DFT results

- Y2MnSe4 (I41/amd), S substituting for Se, 1 in 16: r2SCAN lattice constant a 8.170 Å, lattice constant c 11.55 Å, mean distance from the doped site to its 4 nearest neighbours 2.692 Å, change in volume per atom -0.765 %
- Sr3In11 (C2/m), Pb substituting for In (10-fold site), 1 in 22: PBEsol substitution energy 0.15 eV